With LDA, we obtain for Sr₃La₃P₃TeSe₂ (Cm, monoclinic) (remark: doubtful: it includes the strain energy of another functional's geometry) a mixing energy relative to SrLaPSe and SrLaPTe in the R3m structure of 8.588 meV/atom.